{"formula": "orthorhombic Y5Rh2Pt", "sg": "Fmmm", "case": "neutral Pt antisite on the Rh site (Pt_Rh), 32-atom supercell, elemental reference states", "xc": "r²SCAN", "defect formation enthalpy ΔHf [eV]": -0.9}